Simulation summary

WAlO4 in C2/m, substitutional Sb on the W site (SbW), 1 of 6 replaced by HSE06 (remark: doubtful: it includes the strain energy of another functional's geometry) → substitutional energy 3.11 eV
ZrTa3C4 in Pmmm, Hf substituting for Zr, 1 in 4 by optB88-vdW (remark: doubtful: it includes the strain energy of another functional's geometry) → substitutional energy -0.18 eV
WB in C2/c, substitutional Cd on the W site (CdW), 1 of 14 replaced by LDA (remark: doubtful: it includes the strain energy of another functional's geometry) → substitutional energy 3.42 eV
Sc3C2Sb in P63/mmc, substitutional Hf on the Sc site (HfSc) (3-fold site), 1 of 18 replaced by HSE06 (remark: doubtful: the cells may differ in a second way, such as a distortion that only some of them made, so their differences needn't come from the stated change) → substitutional energy -1.53 eV